## Sc2WMoC3 [Cm]
r2SCAN results
resistivity times mean free path along worst axis: 38.5 ×10⁻¹⁶ Ω m²

## La7Ir5 [C2/m]
r2SCAN results
resistivity times mean free path along worst axis: 28.7 ×10⁻¹⁶ Ω m²

## Mg6PdBi3 [P21/m]
r2SCAN+rVV10 results
resistivity times mean free path along worst axis: 344 ×10⁻¹⁶ Ω m²

## SrCaZn2Sn2 [P-3m1]
r2SCAN results
resistivity times mean free path along worst axis: 369 ×10⁻¹⁶ Ω m²

## La3Nb2N6 [I4/mmm]
r2SCAN results
resistivity times mean free path along worst axis: 570 ×10⁻¹⁶ Ω m²

## MnFeCo2 [Imm2]
r2SCAN results
resistivity times mean free path along worst axis: 13.6 ×10⁻¹⁶ Ω m²
spin polarisation of current: 67 %

## Na2CuMnI6 [R3]
r2SCAN+U+rVV10 results
resistivity times mean free path along worst axis: 490 ×10⁻¹⁶ Ω m²
spin polarisation of current: 100 %

## BaIrAl [Pnma]
r2SCAN results
resistivity times mean free path along worst axis: 32.4 ×10⁻¹⁶ Ω m²

## V2CrIr9 [P4/mmm]
r2SCAN results
resistivity times mean free path along worst axis: 10.7 ×10⁻¹⁶ Ω m²
spin polarisation of current: 3 %

## Sc2Ru3Al [P63/mmc]
r2SCAN results
resistivity times mean free path along worst axis: 17.7 ×10⁻¹⁶ Ω m²
spin polarisation of current: -7 %

## shandite-type Pd3Pb2Se2
r2SCAN results
resistivity times mean free path along worst axis: 45.0 ×10⁻¹⁶ Ω m²

## YAuZn [P63/mmc]
r2SCAN results
resistivity times mean free path along worst axis: 13.1 ×10⁻¹⁶ Ω m²

## Ta2VAu2 [I4/mmm]
r2SCAN results
resistivity times mean free path along worst axis: 18.9 ×10⁻¹⁶ Ω m²

## YRh2IrC [P4/mmm]
r2SCAN results
resistivity times mean free path along worst axis: 74.6 ×10⁻¹⁶ Ω m²

## K7AuH5 [Cmcm]
r2SCAN+rVV10 results
resistivity times mean free path along worst axis: 460 ×10⁻¹⁶ Ω m²

## Co6Ga5Al [Cmmm]
r2SCAN results
resistivity times mean free path along worst axis: 24.8 ×10⁻¹⁶ Ω m²

## Sr2Rh9B6 [P6/mmm]
r2SCAN results
resistivity times mean free path along worst axis: 24.8 ×10⁻¹⁶ Ω m²

## Sr2ScO4 [I4/mmm]
r2SCAN results
resistivity times mean free path along worst axis: 53.3 ×10⁻¹⁶ Ω m²
spin polarisation of current: -100 %

## ScZr2AlN [P4/mmm]
r2SCAN results
resistivity times mean free path along worst axis: 15.8 ×10⁻¹⁶ Ω m²

## SrIr6SiSb3 [P-6m2]
r2SCAN results
resistivity times mean free path along worst axis: 26.5 ×10⁻¹⁶ Ω m²

## Ca2ZnAl [P4/mmm]
r2SCAN results
resistivity times mean free path along worst axis: 24.1 ×10⁻¹⁶ Ω m²

## Sr2CaZn3 [P4/mmm]
r2SCAN results
resistivity times mean free path along worst axis: 18.1 ×10⁻¹⁶ Ω m²

## Mg3Ru2CuSn3 [P-62m]
r2SCAN results
resistivity times mean free path along worst axis: 21.0 ×10⁻¹⁶ Ω m²

## V3SiC [Pnma]
r2SCAN results
resistivity times mean free path along worst axis: 28.8 ×10⁻¹⁶ Ω m²